DFT results

formula & space group & case & theory & remark & result \\
\hline
orthorhombic ScSi & Cmcm, orthorhombic & with the lattice vectors of YSi & GGA-PBEsol & - & lowest optical phonon at the zone centre (negative if imaginary) 147.6 cm⁻¹ \\
rhombohedral Cd$_{3}$Mg$_{2}$S$_{3}$Te$_{2}$ & R3m, rhombohedral & uniaxially strained by +1.6% along [11-20] & PET-OMat-S+D3(BJ) (machine-learned potential) & - & lowest optical phonon at the zone centre (negative if imaginary) 21.10 cm⁻¹ \\
monoclinic ZrHfEu$_{2}$P$_{4}$ & P2/m, monoclinic & - & HSE & not the ground state & lowest optical phonon at the zone centre (negative if imaginary) 87.93 cm⁻¹ \\
LaAuAlSi2 & No. 107 & - & GGA-PBEsol & - & lowest optical phonon at the zone centre (negative if imaginary) 72.56 cm⁻¹; resistivity from phonons at 300 K (in the basal plane) 19.10 μΩ cm; resistivity from phonons at 300 K (along c) 49.17 μΩ cm; electron-phonon coupling constant λ 0.507; electrons' mean free path at 300 K 7.930 nm \\
trigonal InSiTe$_{3}$ & P-31m, trigonal & -2.4% strain along the [1-100] axis, no transverse cell relaxation & r²SCAN+D3(BJ) & - & lowest optical phonon at the zone centre (negative if imaginary) 38.94 cm⁻¹ \\
monoclinic GaBiO$_{3}$ & Cm, monoclinic & at a pressure of 3 GPa & r²SCAN+D3(BJ)-ATM & - & lowest optical phonon at the zone centre (negative if imaginary) 73.90 cm⁻¹; mean electronic relative permittivity 5.239; long-wavelength refractive index (mean over directions) 2.289 \\
orthorhombic ordered Ge$_{0.5}$Si$_{2.5}$C & Pmm2, orthorhombic & uniaxially strained by +3.6% along [100] & r²SCAN & - & lowest optical phonon at the zone centre (negative if imaginary) 113.3 cm⁻¹ \\
tetragonal ScBa$_{2}$O$_{3}$F & P4/nmm, tetragonal & -2.4% strain along the [001] axis, no transverse cell relaxation & HSE & - & lowest optical phonon at the zone centre (negative if imaginary) 45.65 cm⁻¹ \\